Computed values

PBE0-D3(BJ) run on gas-phase reaction ZrCl3(SH) → ZrCl3 + SH finished: length of the Zr-S bond to the dissociating ligand before dissociation = 2.412 Å, total Wiberg-Mayer bond index to the leaving ligand = 1.12, relaxed force constant of the dissociating bond = 206 N/m, Q_Bader(L), L = leaving ligand, reactant geometry = -0.50 e, vertical electronic dissociation energy (unrelaxed fragments) = 385 kJ/mol
PBE0-D3(BJ) run on gas-phase reaction ZrF4(SMe2) → ZrF4 + Me2S finished: length of the Zr-S bond to the dissociating ligand before dissociation = 2.852 Å, total Wiberg-Mayer bond index to the leaving ligand = 0.30, relaxed force constant of the dissociating bond = 51 N/m, Q_Bader(L), L = leaving ligand, reactant geometry = 0.10 e, vertical electronic dissociation energy (unrelaxed fragments) = 93 kJ/mol